Calculated properties

| formula | space group | system | lab value | theory | remark | result |
|---|---|---|---|---|---|---|
| CdZnTe$_{2}$ | P3m1 | -0.75% uniaxial strain along [11-20] | - | PBE0@PBE | - | calculated smallest direct gap 2.253 eV |
| Ru$_{3}$Co | P$\bar{6}$m2 | -1% biaxial strain in the (0001) plane | - | DFT-PBEsol | - | lattice constant a 2.633 Å; lattice constant c 8.283 Å; density 12.09 g/cm³; mean distance to the nearest neighbour 2.545 Å; longest distance from Co to its first shell of neighbours 2.633 Å |
| CdSn$_{2}$Se$_{2}$Te | Imm2 | - | - | MACE-MPA-0 (machine-learned potential) | - | formation energy -0.39 eV/atom |
| Ba$_{3}$W$_{2}$O$_{8}$ | R$\bar{3}$m | - | - | SevenNet-l3i5 (machine-learned potential) | without LO-TO splitting | highest zone-center phonon frequency 840 cm-1 |
| δ1-MoN | - | - | MoN (phase not stated): formation enthalpy -17 kcal/mol | DFT (LDA) | doubtful: it includes the strain energy of another functional's geometry | formation energy -0.74 eV/atom |
| ScTaB$_{4}$ | Pmmm | -1.5% biaxial strain in the (001) plane | - | DFT (LDA) | - | density of states within about 0.2 eV of the Fermi level 0.115 states/eV per atom |
| AlB$_{2}$As$_{3}$ | Cmcm | - | - | PET-OMat-S (machine-learned potential) | doubtful: it includes the strain energy of another functional's geometry | formation energy 0.43 eV/atom |
| SnPtSe4 | - | sheet | - | DFT-PBE | - | formation energy -0.38 eV/atom |
| PdWSe4 | P2/m | - | - | vdW-DF-cx | - | formation energy -0.19 eV/atom |
| GeSi$_{3}$O$_{8}$ | C2/m | +1% biaxial strain in the (001) plane, other dimensions held | - | DFT-PBEsol | - | calculated band gap 3.58 eV |
| CuMgSe2 | R3m | - | - | DFT (r2SCAN) | - | formation energy -0.73 eV/atom |
| Ta2Nb2VC5 | Imm2 | - | - | PET-OMat-S (machine-learned potential) | - | bulk modulus 291 GPa |